Computed values

Calculations on Sc2Cu3Zn (P-3m1) with rev-vdW-DF2 yield a theoretical E_gap of 0.0 eV.
Calculations on Al5P4Sb (I-4) (-3% biaxial strain in the (001) plane) with DFT-PBEsol yield a strain energy of 15.17 meV atom⁻¹ and a mean biaxial stress (tension positive) of -3.778 GPa.
Calculations on Ti2WC2Si (#156) with DFT-HSE06 yield a theoretical E_gap of 0.0 eV.
Calculations on Pd5Au2Cu (#139) with EAM (force field) yield a K_0 of 176 GPa.
With DFT (LDA), we obtain for CoPdGe4 (#166) (-2% isotropic strain within the (0001) plane) a DOS within ~0.2 eV of E_F of 0.373 states/eV per atom.
With DFT-r2SCAN, we obtain for Zr3PdAu5Al3 (#44) a theoretical E_gap of 0.0 eV.
Calculations on Ba2IrZnN (P4/mmm) with MACE-MPA-0 (machine-learned potential) yield a polycrystalline shear modulus in the Voigt-Reuss-Hill approximation of 18.18 GPa, a Hill-averaged Young's modulus of 47.54 GPa, an elastic tensor component C11 of 59.58 GPa, an elastic tensor component C12 of 13.92 GPa, an elastic tensor component C13 of 23.27 GPa and an elastic tensor component C33 of 179.5 GPa.
Calculations on GeSi7 (P3m1) (-1.5% biaxial strain in the (10-10) plane) with PET-OMAD-S (machine-learned potential) yield a volume per atom of 20 Å^3/atom.